DFT results

With r2SCAN+rVV10, we obtain for C4H9NO2 (C2/c) a 2p orbital population per C atom (occupied states) of 2.7, a barycentre of the filled part of the C 2p band referenced to the valence band edge E$_{v}$ of -4.47 eV, a 1s orbital population per H atom (occupied states) of 0.6, a barycentre of the filled part of the H 1s band referenced to the valence band edge E$_{v}$ of -5.10 eV, a 2p orbital population per O atom (occupied states) of 4.7 and a barycentre of the filled part of the O 2p band referenced to the valence band edge E$_{v}$ of -2.58 eV.
Calculations on C$_{12}$H$_{16}$MoO$_{7}$P (P$\bar{1}$, triclinic) with r2SCAN+rVV10 yield a 4d orbital population per Mo atom (occupied states) of 5.2, a barycentre of the filled part of the Mo 4d band referenced to the valence band edge E$_{v}$ of -2.00 eV, a 1s orbital population per H atom (occupied states) of 0.6, a barycentre of the filled part of the H 1s band referenced to the valence band edge E$_{v}$ of -6.19 eV, a 2p orbital population per C atom (occupied states) of 2.7 and a barycentre of the filled part of the C 2p band referenced to the valence band edge E$_{v}$ of -5.92 eV.